Simulation summary

Task: estimate the HSE06 result for tetragonal LaRh2Si2N (I4/mmm, No. 139).
Answer: elastic constant C33 362.6 GPa, elastic constant C44 76.07 GPa, Poisson's ratio (Hill average) 0.300, longitudinal speed of sound in a polycrystal 6.345 km/s, transverse speed of sound in a polycrystal 3.390 km/s and elastic Debye temperature 450.6 K

Q: What does HSE03 give for rhombohedral rubidium yttrium iodide Rb3YI6 (R-3, No. 148)?
A: The elastic constant C33 is 10.85 GPa, the elastic constant C44 is 3.72 GPa, the Poisson's ratio (Hill average) is 0.334, the longitudinal speed of sound in a polycrystal is 1.951 km/s, the transverse speed of sound in a polycrystal is 0.975 km/s and the elastic Debye temperature is 87.01 K.

Q: What does PBEsol give for tetragonal intermetallic V3Mo5 (P4/mmm, No. 123)?
A: The elastic constant C33 is 443.3 GPa, the elastic constant C44 is 71.08 GPa, the Poisson's ratio (Hill average) is 0.330, the longitudinal speed of sound in a polycrystal is 6.445 km/s, the transverse speed of sound in a polycrystal is 3.246 km/s and the elastic Debye temperature is 445.9 K.

Task: estimate the BEEF-vdW result for tetragonal K2TeBr4 (I4/mmm, No. 139).
Answer: elastic constant C33 18.60 GPa, elastic constant C44 3.24 GPa, Poisson's ratio (Hill average) 0.292, longitudinal speed of sound in a polycrystal 2.314 km/s, transverse speed of sound in a polycrystal 1.255 km/s and elastic Debye temperature 123.0 K

Task: estimate the PBEsol result for hexagonal intermetallic ZrCuIn (P6_3mc, No. 186).
Answer: elastic constant C33 158.2 GPa, elastic constant C44 81.18 GPa, Poisson's ratio (Hill average) 0.261, longitudinal speed of sound in a polycrystal 4.977 km/s, transverse speed of sound in a polycrystal 2.833 km/s and elastic Debye temperature 354.6 K

Task: estimate the PBEsol result for tetragonal CsKH2Br4 (I422, No. 97).
Answer: elastic constant C33 15.56 GPa, elastic constant C44 4.30 GPa and Poisson's ratio (Hill average) 0.360

Task: estimate the PBEsol result for hexagonal CaCN2 (calcium carbodiimide) (P6_3/mmc, No. 194).
Answer: elastic constant C33 211.9 GPa, elastic constant C44 5.80 GPa and Poisson's ratio (Hill average) 0.383

Q: What does PBEsol give for Ti3Ru4Cu (R-3m)?
A: The elastic constant C33 is 385.3 GPa, the elastic constant C44 is 91.16 GPa, the Poisson's ratio (Hill average) is 0.320, the longitudinal speed of sound in a polycrystal is 6.228 km/s, the transverse speed of sound in a polycrystal is 3.208 km/s and the elastic Debye temperature is 447.1 K.